Calculated properties

With r²SCAN+rVV10, we obtain for monoclinic AsSCl (space group P2$_1$/c) a magnetization M of 0.00 μB/atom.
Calculations on Li3Pd2H4 (space group I4/mmm) with DFT (r2SCAN) yield a theoretical band gap of 0.00 eV.
With r²SCAN with spin-orbit coupling, self-consistent, we obtain for orthorhombic PbFe$_3$Ge$_2$ (space group Cmmm) a MCA constant K from self-consistent r2SCAN calculations of 6.37 MJ/m³ and an E$_{MCA}$ per magnetic atom (self-consistent r2SCAN+SOC) of 1.296 meV.
Calculations on Mn3Os5 (space group Cmmm) with DFT (r2SCAN) yield a K$_0$ of 266 GPa.